First-principles data

adsorbate-free TiN(100) versus a-Si3N4 with coverages of 4.3 NH2 nm⁻² and 4.3 NH nm⁻², initial uptake of (1-ethyl-1,4-cyclohexadiene)(ethylbenzene)ruthenium after the inhibitor acetylacetone (enol) (100 Pa; a layer with a one-molecule gap in each cell wherever it stays), precursor at 10 Pa | transition-state theory on r²SCAN+rVV10 (no better than guessing on published processes) (remark: this method missed its lab check on sticking probabilities; first steps on ideal surfaces, not a film's selectivity; one patch of a glass that a learned potential made; the slab has a lower form; this approach missed its lab check on selectivity; uptake on Si3N4 is rough; uptake on TiN(100) is rough) | log10 of the uptake rate on TiN(100) over that on Si3N4 (250 °C) -6.5 | log10 of the uptake rate on TiN(100) over that on Si3N4 (350 °C) -5.9
Pca2_1 HfO2:(Al,Si) with 12.5% Al and 6.25% Si on the cation sublattice and 3.12% charge-compensating V_O on the O sublattice, stress-free, one quasi-random Hf26Al4Si2O62 cell, single domain, axis 1 the long one and 3 along the polarization as counted from fluorite | r²SCAN (remark: not checked against measurements) | elastic constant C11 275 GPa | elastic constant C22 349 GPa | elastic constant C33 338 GPa | elastic constant C23 114 GPa | elastic constant C13 89 GPa | elastic constant C12 123 GPa
ferroelectric LiO3Ta, As_i, with the pure elements as reservoirs | HSE06 (remark: a lower state may be missing; an unsure finite-size correction; not checked against measurements) | formation energy with Fermi level in mid gap 1.32 eV | most stable charge with Fermi level in mid gap 5 e | formation energy with Fermi level at valence band top (charge +5) -12.40 eV
amorphous In-Zn oxide (In:Zn = 2:1), In atom (bonded to 6 O at 2.09 to 2.42 Å), defect-free, quenched sample 2 | HSE06 on r²SCAN geometries (remark: such values missed their lab check, which had only other elements; a learned potential made the glass) | quadrupole coupling C_Q of ¹¹⁵In 199 MHz
reaction Rh(acac)(CO)2(g) + 3/2 CH3OH(g) → Rh(s) + 3/2 HCHO(g) + 3/2 C2H2(g) + 4 CO(g) + 7/2 H2(g), acac: acetylacetonate | CCSD(T) with measured sublimation enthalpies | reaction enthalpy at 298 K 7.03 eV
B–O bond cleavage in B(OH)2-OSi(OH)3 (a borosilicate glass cluster model) by NH3 in aqueous solution, 3 further explicit waters, etchant at 1 mol/L, associative path | PBE0-D3(BJ)/SMD//B3LYP-D4 (remark: this method missed its lab check) | Gibbs energy of the reactant complex relative to the separated reactants (25 °C) 13.8 kJ/mol | Gibbs energy of the first transition state relative to the separated reactants (B-N forms, 25 °C) 40.5 kJ/mol | Gibbs energy of the first intermediate relative to the separated reactants (adduct, 25 °C) 3.5 kJ/mol | Gibbs energy of the second transition state relative to the separated reactants (3 H transfers, 25 °C) 76.2 kJ/mol | Gibbs energy of the second intermediate relative to the separated reactants (adduct, 25 °C) 77.5 kJ/mol | Gibbs energy of the third transition state relative to the separated reactants (B-O breaks, 25 °C) 90.9 kJ/mol
the gas-phase dissociation TeH(NHMe) → TeH + NHMe | CCSD(T)//ωB97X-D3(BJ) (remark: not checked against measurements) | bond dissociation energy at 0 K 1.90 eV
cubic AsGa (F-43m), As recoil, bonded to 4 Ga, 144-atom cell at 0 K, kicked about 3° off [100], 52° from pointing at a bonded neighbour, on a line that passes 1.9 Å from the Ga atom 4.3 Å ahead, one trajectory after a recoil of 13.1 eV | r²SCAN molecular dynamics | distance of the struck atom from its site (at 6.91 fs) 0.40 Å | distance of the struck atom from its site (at 8.92 fs) 0.51 Å | distance of the struck atom from its site (at 13.07 fs) 0.73 Å | distance of the struck atom from its site (at 19.82 fs) 1.06 Å | distance of the struck atom from its site (at 27.38 fs) 1.39 Å | distance of the struck atom from its site (at 41.83 fs) 1.95 Å
zinc-blende GeSi (F-43m), Be on Ge's site, ordered model, charge -2, no free-carrier scattering | r²SCAN + T-matrix and Boltzmann transport (remark: this method missed its lab check on dopants that give free carriers; the real, disordered material conducts heat much less well) | lattice thermal conductivity at 300 K (1e17 defects/cm³) 128 W/(m K) | lattice thermal conductivity at 300 K (1e18 defects/cm³) 127 W/(m K) | lattice thermal conductivity at 300 K (1e19 defects/cm³) 118 W/(m K) | lattice thermal conductivity at 300 K (1e20 defects/cm³) 78.6 W/(m K) | lattice thermal conductivity at 300 K (1e21 defects/cm³) 28.8 W/(m K)
amorphous Al2O3 with 7.2 OH per 100 Å² of surface, WCl5 adsorbed on a full inhibitor layer of acetylacetone (enol) (bound by Hacac + OH* → C5H7O2* + H2O; 3.6 per nm²), 1.11 nm² cell | r²SCAN+rVV10 (remark: one patch of a glass that a learned potential made; the slab has a lower form) | shortest distance from the molecule's Cl to an inhibitor's H 2.62 Å | height of the precursor's W above the undisturbed layer's top heavy atom 1.8 Å | net Bader charge of the adsorbed molecule -0.22 e
OSG network (SiCOH) of composition Si27C18O45H54 with 1.5 silicon atoms per CH3 group, reaction Si-O + HCl → Si-Cl + H-O of one molecule with one Si-O bond, at one 1.62 Å bond picked as typical, with the attacked Si bonded to 3 O and 1 C, and the leaving O to 2 Si at an angle of 150° to the bond | PBE0-D3(BJ) on r²SCAN+rVV10 geometries (remark: barely checked against measurements; the glass is a bond-switching model; probably about 0.2 eV too low, to judge by coupled cluster on molecules) | transition-state energy (relative to the free gas and the empty glass) 1.33 eV | activation barrier (from the molecule's lowest state beside the bond) 1.71 eV
hydrogen interstitial (H_i) in a-In-Ga-Zn-O with In:Ga:Zn = 10:1:1, 177-atom sample no. 5 | HSE06 (relaxed in HSE06) + transition-state theory with r²SCAN prefactors (remark: a learned potential made the glass; the activation energy is too high, to judge by measurements) | activation energy of the defect's diffusivity (charge +1, 100 to 400 °C) 1.33 eV | log10 of the diffusivity's Arrhenius prefactor in cm²/s (charge +1, 100 to 400 °C) -1.2